Computed values

Compound, Space group, Case, Method, Remark, Result
the reaction Al(CH3)Cl2* → Al(CH3)Cl* + Cl* on Al-terminated Al3Ti(110), -, -, harmonic transition-state theory on rev-vdW-DF2, this method missed its lab check on barriers, "log10 of the forward rate constant in s⁻¹ (200 °C) 10.4; log10 of the forward rate constant in s⁻¹ (300 °C) 10.8; log10 of the forward rate constant in s⁻¹ (400 °C) 11.1; log10 of the backward rate constant in s⁻¹ (300 °C, per site at unit coverages) 12.3; log10 of the reaction probability per collision from the gas (300 °C) 0.0"
non-crystalline Ga-Zn oxide of metal composition Ga:Zn = 2:1, -, "O atom (bonded to 3 Zn; to 1 Ga and 3 Zn without the defect; 2.31 Å from the defect) at an O vacancy holding one H (charge +1; as H on metal; the missing O was bonded to 2 Ga and 2 Zn; nearest metals Ga at 1.8 Å, Zn at 2.1 Å, Ga at 2.4 Å, Zn at 2.6 Å and Ga at 3.4 Å)", r2SCAN meta-GGA, such values missed their lab check; a learned potential made the glass, quadrupole coupling C_Q of ¹⁷O 5.06 MHz; field-gradient asymmetry η 0.39
the reaction HCO* → CO* + H* on Ru(0001), -, -, optB88-vdW//rev-vdW-DF2, not checked against measurements, reaction energy (each species adsorbed separately) -1.04 eV
oxidation by aqueous HO₂⁻ of the Si-Si bond at a (100)-like SiF₂-Si edge site of the H-terminated Si10 cage model of silicon, -, "reactants plus 3 explicit H2O, etchant conc. 1 M, multistep oxidative route", r2SCAN-D4/SMD//B3LYP-D4, "this method missed its lab check; the change with temperature is unreliable; rough, as its top isn't a saddle", "log10 of the Eyring rate per bond in s⁻¹ (80 °C, 1 mol/L of etchant) 7.4"
bare Ni(111), -, "ordered monolayer of the thiol C4H10S (R-SH → RS* + ½ H2, R = butyl), 5.5 molecules per nm², 2 per cell", r2SCAN+rVV10 on rev-vdW-DF2 geometries, not checked against measurements, "reaction energy per molecule (from the uncoated surface and the gas, negative if favourable) -2.07 eV; work function of the uncoated surface 5.02 eV"
the reaction SiCl3CH3* → SiCl2CH3* + Cl* on Si-terminated TiSi(210) (axes b < c < a), -, -, RPBE//rev-vdW-DF2, not checked against measurements, reaction energy (each species adsorbed separately) -0.88 eV
Y-Pb compound YPb₂, "Cmcm, no. 63", "after r2SCAN structural relaxation, unit cell with c < a < b", HSE06 hybrid DFT, -, ballistic conductance per area (across the (001) plane) 0.600 ×10¹⁵ S/m²; ballistic conductance per area (across the (100) plane) 0.463 ×10¹⁵ S/m²; ballistic conductance per area (across the (010) plane) 0.402 ×10¹⁵ S/m²; ballistic conductance per area (across the (110) plane) 0.461 ×10¹⁵ S/m²; ballistic conductance per area (across the (101) plane) 0.518 ×10¹⁵ S/m²; ballistic conductance per area (across the (011) plane) 0.593 ×10¹⁵ S/m²
peroxide-type STH defect (q = +2) in a-InGaZnO (In/Ga/Zn = 3/1/1), -, "Fermi level at the conduction band minimum, against the perfect film", DD-PBE0, "a learned potential made the glass; not checked against measurements, and a related check on crystals missed", standard deviation over sites at the top of the valence band of the formation energy (charge +2) 0.32 eV
bare TiN(100), -, "C atom (bonded to O and Mo; one of 5 alike) of intact adsorbed Mo(CO)6, coverage 0.86 per nm²", PBEsol ΔSCF on r2SCAN+rVV10 geometries, "its lab check passed, but had no case like this; a charge-transfer final state, so the main line may lie higher", "core-level C 1s binding energy (from the Fermi level, calibrated to one measured line) 286.55 eV"
SiO₂/4H-SiC stack with (0001) and (000-1) interfaces (model 4), -, C atom (bonded to 3 Si at 1.79 to 1.80 Å; 2.0 Å from the defect's centre; 5.9 Å into the 4H-SiC from the interface at the C face (000-1) of 4H-SiC) at a Si vacancy (charge -2; spin moment 2 μB; 3.9 Å into the 4H-SiC from the interface at the C face (000-1) of 4H-SiC) in a stack, r2SCAN ΔSCF on HSE06 geometries, atoms' shifts narrowly missed their lab check; one small model of the interface; the mean of any spin-split line, core-level C 1s binding-energy shift (relative to the mean line inside the 4H-SiC without the defect) -2.49 eV
bond scission in adsorbed SiI₂OC(CH₃)(CHC(CH₃)(O)) yielding the adsorbates SiIOC(CH₃)(CHC(CH₃)(O)) and I on the Si-terminated (011) facet of PtSi (cell edges b < a < c), -, -, harmonic transition-state theory on optB88-vdW//rev-vdW-DF2, the same calculation in rev-vdW-DF2 missed its lab check on barriers, "log10 of the forward rate constant in s⁻¹ (200 °C) 10.9; log10 of the forward rate constant in s⁻¹ (300 °C) 11.2; log10 of the forward rate constant in s⁻¹ (400 °C) 11.5; log10 of the backward rate constant in s⁻¹ (300 °C, per site at unit coverages) 7.9"
the reaction Rh(C2H4)2(acac)(g) → Rh(s) + 7/2 C2H4(g) + 2 CO(g) + 1/2 H2(g), -, acac: acetylacetonate, r2SCAN+rVV10//rev-vdW-DF2, "this method missed its lab check, putting depositions too far uphill", electronic reaction energy 4.15 eV; reaction free energy with each gas at 1 bar (200 °C) 0.00 eV; reaction free energy with each gas at 1 bar (300 °C) -0.77 eV; reaction free energy with each gas at 1 bar (400 °C) -1.53 eV
metathesis reaction Ta(CH₃O)₅ + BH₃ → TaH(CH₃O)₄ + BH₂OCH₃ in the gas phase, -, -, PW6B95-D3(BJ)//ωB97X-D3(BJ), not checked against measurements, reaction enthalpy at 298 K -31.7 kJ/mol
"threefold-coordinated As with a dangling bond (bonded to one Al, one Ga and one In) near the interface of Al₂O₃ on As-terminated (001) In₀.₅Ga₀.₅As", -, "1.1 Å into the In0.5Ga0.5As from interface 1, the upper As-terminated (001) face of In0.5Ga0.5As against Al2O3, total charge 0, reaction: among the atoms of As• + HF, a step that breaks F-H and forms As-H", HISS, one path at one site in one model; not checked against measurements, energy of the initial state relative to the neutral dangling bond alone and HF in the gas 0.17 eV; energy of the final state relative to the neutral dangling bond alone and HF in the gas -0.64 eV; reaction energy from separated reactants to separated products 0.96 eV
clean (110) surface of RuAl, -, "O atom (bonded to W, and to Al and Ru of the surface) of intact adsorbed WOCl4, adsorbate coverage of 1.00 per nm²", r2SCAN ΔSCF on r2SCAN+rVV10 geometries, "not checked against measurements; at best metastable, as a reacted form is lower", "core-level O 1s binding-energy shift (relative to O bonded to W in gaseous WOCl4, after adding the adsorbate-free surface's work function) -3.31 eV; initial-state part of the O 1s shift (relative to O bonded to W in gaseous WOCl4, after adding the adsorbate-free surface's work function) -0.66 eV; final-state (screening) part of the O 1s shift (relative to O bonded to W in gaseous WOCl4, after adding the adsorbate-free surface's work function) -2.65 eV"
Au, Fm-3m, "free-standing 1.17 nm thick (110) film, 8 atomic layers, 300 K, current along [001]", r2SCAN meta-GGA, not checked against measurements, ballistic conductance per width (Fermi level shifted by -0.2 eV) 11.2 G₀/nm; ballistic conductance per width (Fermi level shifted by -0.1 eV) 11.2 G₀/nm; ballistic conductance per width (Fermi level shifted by +0.1 eV) 10.9 G₀/nm; ballistic conductance per width (Fermi level shifted by +0.2 eV) 11.2 G₀/nm
SiI* → I* + Si* on the Si-terminated (110) surface of Mo₃Si, -, -, harmonic transition-state theory on RPBE//rev-vdW-DF2, the saddle has no imaginary mode on a rigid slab; the saddle is mainly another motion than the bond's breaking, "log10 of the forward rate constant in s⁻¹ (200 °C) 9.4; log10 of the forward rate constant in s⁻¹ (300 °C) 10.0; log10 of the forward rate constant in s⁻¹ (400 °C) 10.3; log10 of the backward rate constant in s⁻¹ (300 °C, per site at unit coverages) 8.5"
Si₂ON₂, "Cmc2₁, no. 36", "substitutional Sn impurity at the Si site, Δμi = 0 for all elements, relative to the elemental phases", r2SCAN with HSE06 band edges, not converged with the cell's size; not checked against measurements, formation energy with Fermi level in mid gap 4.65 eV; most stable charge with Fermi level in mid gap 0.00 e
β-Si3N4(10-10) with 4.5 NH2 and 4.5 NH per nm², -, "etch step (*N)3Si(NH2) + HF(g) + HF(g) → (*N)2SiF(NH2) + *NH + HF(g) (HF breaking the Si-N back bond, with a second HF as the proton's relay), 1.32 nm² cell", HSE06-D3(BJ)//r2SCAN+rVV10 with a ωB97M-V cluster correction, not checked against measurements; a better way to the gas may need less, desorption energy of the gaseous product 0.91 eV
dysprosium oxide (Dy₂O₃), "Ia3̄, no. 206", "Mg interstitial defect, Δμi = 0 for all elements, relative to the elemental phases", rev-vdW-DF2 with HSE06 band edges, a lower state may be missing; the guest's 4f shell is frozen; not checked against measurements, formation energy with Fermi level in mid gap -0.03 eV; most stable charge with Fermi level in mid gap 2 e
a-InGaZnO (In:Ga:Zn = 5:1:3), -, "In atom (neighbours O at 2.09, 2.12, 2.14, 2.17 and 2.29 Å; nearest metal In at 3.03 Å; 2.27 Å from the defect) at an O vacancy (charge +1; the missing O was bonded to 4 In; nearest metals In at 2.0 Å, In at 2.0 Å, In at 2.3 Å, In at 3.6 Å and In at 3.7 Å)", LAK on r2SCAN geometries, not checked against measurements; a learned potential made the glass; it may ionize in a larger cell; the isotropic part lacks core polarization; this form is never the stable one in HSE06, isotropic ¹¹⁵In hyperfine coupling 289 MHz; principal ¹¹⁵In hyperfine value (smallest in size) 262 MHz; principal ¹¹⁵In hyperfine value (middle in size) 266 MHz; principal ¹¹⁵In hyperfine value (largest in size) 340 MHz
the gas-phase reaction RuCp2 + Si(CH3)(OSiH3)3 → Ru(CH3)Cp + Si(OSiH3)3(cyclo[CHCHCHCHCH]), -, second reactant: a molecular model of a methyl; surface modeled: a low-k organosilicate, PBE0-D3(BJ)//ωB97X-D3(BJ), not checked against measurements, reaction enthalpy at 298 K 360.3 kJ/mol
a-Al₂O₃ slab with 7.2 surface OH per nm², -, "reaction O-H* + MoO2Cl2 → O-MoO2Cl* + HCl at a full inhibitor layer of hexanethiol (bound by HexSH + OH* → C6H13S* + H2O; 4.5 per nm²), surface cell area 1.11 nm²", ωB97M-V//r2SCAN+rVV10, not checked against measurements; one patch of a glass that a learned potential made; the slab has a lower form, transition-state energy (relative to the separated reactants) 1.06 eV; activation barrier (from the adsorbed state) 1.60 eV; reaction energy (from the separated reactants to the adsorbed products) 0.54 eV; reaction energy (from the separated reactants to the separated products) 0.35 eV
a-TiO₂ slab with 4.1 surface OH per nm², -, "reaction O-[C3H9Si]* + MoO2Cl2 → O-MoOCl2(O[C3H9Si])* at a full inhibitor layer of (dimethylamino)trimethylsilane (bound by SiMe3(NMe2) + H* → SiC3H9* + C2H7N; 3.4 per nm²), in-plane cell area 1.46 nm², pressure of the gas 10 Pa", transition-state theory on rev-vdW-DF2//r2SCAN+rVV10, not checked against measurements; one patch of a glass that a learned potential made; with estimated vibrations, "Arrhenius activation energy of the reaction from the adsorbed state (400 °C) 1.30 eV; log10 of the rate constant of the reaction from the adsorbed state in s⁻¹ (400 °C) 2.0; log10 of the reverse rate constant in s⁻¹ (400 °C) 3.0; log10 of the forward rate per site in s⁻¹, ignoring the reverse reaction (400 °C) -8.3"
"substrate-free ultrathin HfO₂ film (polar orthorhombic Pmn21 parent phase, (011) orientation, 5 cation layers)", -, "indexed on a 3.4 × 5.1 × 3.8 Å cell, with 1 × (OH⁻ added on the positive face and H⁺ added on the negative face) per 43 Å² cell, faces named by its polarization as cut", r2SCAN+rVV10, "not checked against measurements; the film left that phase as it relaxed, and what it became depends on the search; sensitive to the arrangement of H; the k-mesh can miss a band edge", ionisation energy (polarization's positive face) 5.48 eV; ionisation energy (polarization's negative face) 6.65 eV; electron affinity (polarization's positive face) 1.42 eV; electron affinity (polarization's negative face) 2.59 eV; calculated band gap (counting any surface states) 4.1 eV
gas-phase reaction Sn(OEt)4 → Sn(OH)(OEt)3 + C2H4, -, -, ωB97M(2)//PBE0-D3(BJ), not checked against measurements, reaction enthalpy at 298 K 58.7 kJ/mol
"InGaZnO₄ (amorphous, quench rate = 270 K/ps)", -, "Ga atom (neighbours O at 1.89, 1.92, 1.95 and 2.01 Å; H at 1.67 Å; nearest metal Ga at 3.00 Å; 1.67 Å from the defect) at interstitial H (charge -1; as H on metal; nearest metals Ga at 1.7 Å, Zn at 1.8 Å, Zn at 2.6 Å, In at 3.0 Å and Ga at 3.1 Å)", r2SCAN meta-GGA, such values missed their lab check; a learned potential made the glass; usually not the lowest form at this charge, quadrupole coupling C_Q of ⁷¹Ga 19.5 MHz; field-gradient asymmetry η 0.63
gas-phase dissociative ionization e⁻ + In(O)Me → InMe⁺ + O + 2 e⁻, -, -, PBE0-D3(BJ)//ωB97X-D3(BJ), not checked against measurements, thermochemical threshold energy at 0 K 10.58 eV
gaseous Rh(hfac)(C2H4)⁻, -, anion of: (ethylene)(hexafluoroacetylacetonato)rhodium, ωB97M-V//ωB97X-D3(BJ), -, ground-state spin multiplicity 2
beta-Ga2O3, C2/m, "vacancy of O next to interstitial H, charge +1, at a 3-fold site of O, Cs symmetry, local vibrational mode: the only one, mainly a stretch of Ga-H", r2SCAN meta-GGA, the H fills the vacancy; the neighbours' giving way would lower it by roughly 2%, anharmonic fundamental wavenumber (along this mode alone) 1598 cm-1; anharmonic first-overtone wavenumber 3159 cm-1; anharmonic fundamental wavenumber (with D in place of H) 1148 cm-1; anharmonic H/D wavenumber ratio 1.393; anharmonic change of the wavenumber (from the harmonic one) -2.8 %
SiO₂(101) surface (α-cristobalite) bearing 4.9 OH/nm² as single silanols, -, "reaction O-MoCl4* + H2S → O-MoCl3(SH)* + HCl (co-reactant's ligand exchange; following O-H* + MoCl5 → O-MoCl4* + HCl; the grafted Mo is bonded to one O of the surface), 1.63 nm² supercell", r2SCAN+rVV10, -, zero-point correction to the activation barrier (from the adsorbed state) -0.04 eV; zero-point correction to the transition-state energy (relative to the separated reactants) 0.06 eV; zero-point correction to the adsorption energy before reaction 0.10 eV; zero-point correction to the reaction energy (from the separated reactants to the separated products) 0.01 eV
gaseous TaO2Cl, -, name: chlorodioxotantalum, ωB97X-D3(BJ), -, harmonic wavenumber (mode 1 of 6 in ascending order) 144 cm-1; harmonic wavenumber (mode 2 of 6 in ascending order) 174 cm-1; harmonic wavenumber (mode 3 of 6 in ascending order) 326 cm-1; harmonic wavenumber (mode 4 of 6 in ascending order) 412 cm-1; harmonic wavenumber (mode 5 of 6 in ascending order) 968 cm-1; harmonic wavenumber (mode 6 of 6 in ascending order) 1032 cm-1